| formula | system | functional | remark | charge-state transition level (−/0) under the CBM [eV] | charge-state transition level (2−/−) under the CBM [eV] | charge-state transition level (−/0) referenced to the VBM [eV] | charge-state transition level (2−/−) referenced to the VBM [eV] |
|---|---|---|---|---|---|---|---|
| oxygen interstitial (O_i) in a-InGaZnO4 quenched at a rate of 3 K/ps | at a site where it rests at charge 0 as a peroxide ion, with O bonded to Ga at 1.89 Å, In at 2.19 Å, and O bonded to Zn at 1.96 Å, In at 2.25 Å, Ga at 2.33 Å | HISS | a learned potential made the glass; not checked against measurements, and a related check on crystals missed; a single hole may be bound too weakly; one site in one model | 1.26 | 1.98 | 2.30 | 1.58 |